Calculated properties

Compound  Space group  System  Method  Remark  Result
CH3N adsorbed on Sc/Si-terminated ScSi(010) (axes c < a < b)  -  -  optB88-vdW//rev-vdW-DF2  the same calculation in rev-vdW-DF2 missed its lab check  formation energy (against CH4(g), NH3(g) and H2(g)) 0.37 eV
monoclinic hafnium oxide  #14  nitrogen–calcium complex (N_O–Ca_Hf), charge +2, spin 1/2, on the O site with 3 Hf at a mean 2.08 Å, about C1 symmetry, nucleus: O with 1 N at 1.36 Å, 2 Hf at 2.12 to 2.40 Å and 1 Ca at 2.29 Å, 1.36 Å from the atom with the most spin  HSE06  -  isotropic ¹⁷O hyperfine coupling a -13.7 MHz; axial ¹⁷O hyperfine coupling b (A∥ = a + 2b) -22.7 MHz; quadrupole coupling eQVzz/h of ¹⁷O -11.1 MHz; field-gradient asymmetry η 0.18; net spin on the atom (in its Voronoi cell) 0.120 electrons; net s spin on the atom (in its PAW sphere) 0.002 electrons
beryllium and hafnium co-doped GaN, hexagonal BN-like polymorph with planarity enforced, 25% and 25% of cation sites respectively  -  zero stress, one Ga24Be12Hf12N48 special quasirandom structure (SQS)  r2SCAN+rVV10  -  volume per cation site 22.30 Å³; c/a ratio 1.417
cubic diamond (carbon)  -  germanium–beryllium complex (Ge_C–Be_C), q = 0  r2SCAN  such values missed their lab check; one k-point can split like atoms by about 0.3 eV  initial-state C 1s binding-energy shift from the perfect crystal (mean over 3 atoms 1.7 Å from the defect's centre) -1.04 eV; initial-state C 1s binding-energy shift from the perfect crystal (mean over 3 atoms 2.5 Å from the defect's centre) -1.12 eV; initial-state C 1s binding-energy shift from the perfect crystal (mean over 3 atoms 2.7 Å from the defect's centre) 0.64 eV; initial-state C 1s binding-energy shift from the perfect crystal (mean over 2 atoms 2.9 Å from the defect's centre) -0.13 eV; initial-state C 1s binding-energy shift from the perfect crystal (mean over 3 atoms 3.2 Å from the defect's centre) 0.44 eV
gallium antimonide (GaSb)  #216  recoiling Sb atom, PKA bonded to 4 Ga, 144-atom supercell, T = 0 K, recoil about 3° off [100] and 52° from the direction to a bonded neighbor, impact parameter 2.0 Å with the Ga atom 4.7 Å ahead, single trajectory at a PKA energy of 13.1 eV  PBEsol on r2SCAN geometries  not checked against measurements  potential energy over the perfect crystal's (at the trajectory's highest frame) 9.27 eV
heavily doped InGaZnO4 (R3m) in which 1.4×10²¹ rhenium atoms per cm³ replace 11.1% of the zinc atoms  -  layer-segregated Ga–Zn crystal, periodic neutral dopants, host r2SCAN lattice, Wyckoff site symmetry 1, SOC off  LAK on r2SCAN geometries  not checked against measurements; another form is close in energy, and other methods may prefer it  Fermi level above the conduction band edge (undoped host with as many electrons in rigid bands) 1.309 eV; density of states at the Fermi level (undoped host with as many electrons in rigid bands) 2.1e+21 per eV per cm³
clean (100) facet of MgO  -  ordered monolayer of the amine C12H27N (R-NH2 → RNH2*, R = dodecyl), surface density 3.79 molecules per nm², 1 in each cell  optB88-vdW on rev-vdW-DF2 geometries  this kind of calculation missed its lab check; such changes were mostly too negative  change in work function on coating (the step in the vacuum level, with no band bending) -1.33 eV
a-InGaZnO (In:Ga:Zn = 3:2:1)  -  Zn atom (neighbours O at 1.91, 1.91 and 2.09 Å; H at 1.64 Å; nearest metal Zn at 3.05 Å; 1.64 Å from the defect) at interstitial H (charge -1; as H on metal; nearest metals Zn at 1.6 Å, In at 1.9 Å, In at 2.8 Å, Ga at 3.1 Å and In at 3.4 Å)  HSE06 ΔSCF on r2SCAN geometries  not checked against measurements; a learned potential made the glass; usually not the lowest form at this charge; includes a lasting rearrangement of the glass; without the cell's charged background, about 0.2 eV higher per unit of positive charge  core-level Zn 2p binding-energy shift (relative to its element's mean in the defect-free film) -0.03 eV
molybdenum (Mo)  #229  adsorbed atomic B on the (110) surface, B adsorbed at the step of unreconstructed (5 4 -1) (step line along [1-11], 11.5 Å terraces), one per 8.1 Å of step, bonded to 2 Mo of the step foot, 1 Mo of the terrace and 1 Mo of the step edge  PBEsol  -  height above the unrelaxed step edge -0.75 Å; offset from the unrelaxed step edge towards the lower terrace 2.17 Å; shortest B-Mo distance 2.14 Å
amorphous In-Ga-Zn oxide (In:Ga:Zn = 1:1:2)  -  O atom (bonded to 1 In, 1 Ga and 1 Zn; 3.59 Å from the defect) at interstitial H (charge +1; as a hydroxyl; nearest metals Ga at 2.4 Å, Zn at 2.5 Å, Ga at 2.7 Å, Zn at 2.8 Å and In at 2.9 Å)  r2SCAN  not checked against measurements; a learned potential made the glass; without the cell's charged background, about 0.2 eV higher per unit of positive charge; with the core hole its sign may differ  initial-state O 1s binding-energy shift (relative to its element's mean in the defect-free film) 0.26 eV; initial-state O 1s binding-energy shift (relative to the same atom without the defect) 0.07 eV
bare Ti(0001) surface  -  ordered monolayer of the phosphonic acid C4H11O3P (R-PO(OH)2 → RPO3H* + ½ H2, R = butyl)  r2SCAN+rVV10 on rev-vdW-DF2 geometries  not checked against measurements; r2SCAN+rVV10's magnetism here may be an artefact; a small difference, which magnifies errors; at one density or more, without spin, though the layer may be magnetic; at one density or more, a packing that reacted further is lower, so the layer may not last  reaction energy per added molecule (on going from 3.37 to 3.85 per nm², negative if favourable) -3.9 eV
surface reaction NiI2_ads → NiI_ads + I_ads on NiSi(010) terminated by both Ni and Si atoms (axis convention b < a < c)  -  -  r2SCAN+rVV10//rev-vdW-DF2  this method puts whole depositions too far uphill  reaction energy (each species adsorbed separately) -0.29 eV
3C-gallium phosphide  -  hydrogen–vacancy complex (H_i–V_Ga), charge -1, spin 1/2, about Cs symmetry, nucleus: P with 4 Ga at 2.36 to 2.38 Å, 3.82 Å from the atom with the most spin, mean of 2 alike  DD-PBE0 on HSE06 geometries  the isotropic part lacks core polarization  isotropic ³¹P hyperfine coupling a 35.8 MHz; axial ³¹P hyperfine coupling b (A∥ = a + 2b) 17.9 MHz
wurtzite aluminum nitride  #186  sulfur–carbon complex (S_N–C_N), charge 0, atom: C with 4 Al at 1.87 to 1.89 Å, part of the defect  PBEsol ΔSCF on r2SCAN geometries  such values missed their lab check  core-level C 1s binding-energy shift (relative to C on N's site at charge -1) 0.56 eV
hydroxylated anatase TiO2(001) (4.7 terminal OH nm⁻²)  -  reaction O-H* + TiBr4 → O-TiBr3* + HBr (first ligand exchange), A = 1.28 nm² per surface cell  r2SCAN+rVV10  -  length of the new Ti-O bond in the product 1.76 Å
bixbyite yttrium oxide  -  nitrogen–hafnium complex (N_O–Hf_Y), charge 0, C1 symmetry, local vibrational mode: the only one  r2SCAN  -  share of the mode's kinetic energy (on the defect's N) 0.74; share of the mode's kinetic energy (on an O 2.82 Å from the defect's N) 0.03; share of the mode's kinetic energy (on an O 2.81 Å from the defect's N) 0.03; angle of the motion from a ⟨110⟩ direction (for the defect's N) 7 degrees
IrAl  #221  vacancy-mediated migration of niobium, substitutional on the Ir site, paired with V_Ir  r2SCAN  -  Bader charge of Nb (at the transition state) -0.24 e; magnetic moment of Nb (at the transition state) 1.08 μB; relaxation volume (at the transition state) 9.1 Å³; shortest Nb-Al distance (at the transition state) 2.61 Å; shortest Nb-Ir distance (at the transition state) 2.84 Å
abstraction Ga(CH3)3(g) + NH2(g) → Ga(CH2)(CH3)2(g) + NH3(g)  -  -  transition-state theory with Eckart tunneling on ωB97M-V//ωB97X-D3(BJ)  -  log10 of the rate constant in cm³ molecule⁻¹ s⁻¹ (100 °C, high-pressure limit) -15.8; log10 of the rate constant in cm³ molecule⁻¹ s⁻¹ (200 °C, high-pressure limit) -15.3; log10 of the rate constant in cm³ molecule⁻¹ s⁻¹ (300 °C, high-pressure limit) -14.9; log10 of the rate constant in cm³ molecule⁻¹ s⁻¹ (400 °C, high-pressure limit) -14.6
As substituting for Si at the metastable form of the coincidence interface of Si-terminated NiSi2(111) with O-terminated α-quartz SiO2(0001)  -  Γ = 1/0.88 atoms/nm², 7:4 interface supercell, twisted by 19.1°, SiO2 lattice strained 2.4% and 2.4%  PBEsol  not checked against measurements; an idealized interface, with no sites tried inside the SiO2; the partner has distorted; the clean interface may be only metastable  segregation energy from a substitutional site in bulk NiSi2 (negative if bound) (most stable site) -1.10 eV
tungsten (W)  #223  boron interstitial migration, p(B2H6) = p(H2) = 1 bar, assuming a dilute solution and no compound formation  r2SCAN + harmonic transition-state theory  this method missed its lab check on diffusivities  log10 of the permeability in atoms/(m s) (100 °C) -5.8; log10 of the permeability in atoms/(m s) (400 °C) 9.2; log10 of the permeability in atoms/(m s) (800 °C) 16.2
*Hf(NH2)Cl + *H → *Hf(NH2) + *HCl on the mixed Hf/N-terminated HfN(100) surface  -  -  optB88-vdW//rev-vdW-DF2  the same calculation in rev-vdW-DF2 missed its lab check; the saddle is only one stage's, and another may be higher; freeing the products takes more than this barrier; DFT didn't follow the whole path; a reactant or product has no intact minimum  activation barrier from the separately adsorbed reactants 3.83 eV
Si(NH2)3-NH2 + H2O reaction in aqueous solution (Si–N cleavage, silicon nitride cluster model)  -  associative reaction in pure water with 4 more waters included explicitly  LC-ωPBE-D3(BJ)/SMD//B3LYP-D4  this method missed its lab check  Gibbs energy of the reactant complex relative to the separated reactants (25 °C) 8.4 kJ/mol; Gibbs energy of the first transition state relative to the separated reactants (Si-O forms, 25 °C) 73.6 kJ/mol; Gibbs energy of the first intermediate relative to the separated reactants (adduct, 25 °C) -11.8 kJ/mol; Gibbs energy of the second intermediate relative to the separated reactants (adduct, 25 °C) -9.1 kJ/mol; Gibbs energy of the second transition state relative to the separated reactants (Si-N breaks, 25 °C) -4.3 kJ/mol; Gibbs energy of the product complex relative to the separated reactants (25 °C) -76.6 kJ/mol
Ge(100)-(2×1):H,OH with one of each on every dimer and all OH along the same edge of the row  -  Ta atom (in C8H24N4Ta; bonded to 4 N, and to O of the surface) of the adsorbed product of the step O-H* + Ta(NMe2)5 → O-Ta(NMe2)4* + HNMe2, areal coverage of 0.78 per square nanometer  r2SCAN ΔSCF on r2SCAN+rVV10 geometries  not checked against measurements; the product may have lower forms; less sure for a transition metal in a compound  core-level Ta 4f7/2 binding-energy shift (relative to Ta bonded to 5 N in gaseous Ta(NMe2)5) -0.19 eV; initial-state part of the Ta 4f7/2 shift (relative to Ta bonded to 5 N in gaseous Ta(NMe2)5) 0.84 eV; final-state (screening) part of the Ta 4f7/2 shift (relative to Ta bonded to 5 N in gaseous Ta(NMe2)5) -1.03 eV
amorphous ternary oxide containing indium and zinc in a mole ratio of 1 to 3  -  O atom (bonded to 1 In and 3 Zn; 2.82 Å from the defect) at an O vacancy (charge 0; the missing O was bonded to 2 In and 2 Zn; nearest metals In at 1.5 Å, In at 2.0 Å, Zn at 2.5 Å, Zn at 2.9 Å and Zn at 3.0 Å)  r2SCAN  not checked against measurements; a learned potential made the glass; includes a lasting rearrangement of the glass; with the core hole its sign may differ  initial-state O 1s binding-energy shift (relative to its element's mean in the defect-free film) 0.04 eV; initial-state O 1s binding-energy shift (relative to the same atom without the defect) 0.26 eV